Crystal; Case; Method; Remark; Core-level C 1s binding energy (from the vacuum level of the adsorbate-free surface, calibrated to one measured line) [eV]
hydroxylated (0001) surface of hexagonal La2O3 with 10.0 OH groups per nm²; "C atom (in C6H16HfN2; bonded to 2 H, N and C; one of 2 alike) of the adsorbed product of the step O-H* + O-Hf(NEtMe)3* → (O)2Hf(NEtMe)2* + HNEtMe (earlier: Hf(NEtMe)4 binds at O-H and loses NEtMe as HNEtMe), coverage 0.83 × 10¹⁴ cm⁻²"; PBEsol ΔSCF on r2SCAN+rVV10 geometries; "its lab check passed, but had no case like this; one of several forms of this termination; the surface is metastable, as it has a lower form; the product may have lower forms; a little less sure, as it converged slowly"; 289.14